hexagonal Br3V (space group P6_3/mcm, No. 193), double counting: following, kelvin: 600; PBEsol+DMFT at 600 K, paramagnetic; largest long-lived local moment along one axis in paramagnetic DMFT 2.0 μB